Computed values

* clean W(110), reaction ZrCp(NMe2)3 → C11H22N3Zr* + H* (by C-H scission; ZrCp(NMe2)3 = (cyclopentadienyl)tris(dimethylamido)zirconium) at a full inhibitor layer of (dimethylamino)trimethylsilane (bound by SiMe3(NMe2) → SiC5H14N* + ½ H2; 2.0 per nm²), less one molecule per cell,, 1.48 nm² cell: r²SCAN+rVV10 (remark: an unconfirmed saddle) r‡(C–H) for the reacting atoms 1.38 angstrom, r‡(H–W) for the reacting atoms 1.87 angstrom, r‡(C–W) for the reacting atoms 2.43 angstrom